Calculated properties

Task: estimate the r²SCAN result for the complex formed by a C substitutional on O and a F substitutional on O in m-hafnium oxide (remark: C_O–F_O(+5) may not be converged).
Answer: binding energy (positive if they attract) (C_O(+4) + F_O(+1) → C_O–F_O(+5)) -0.89 eV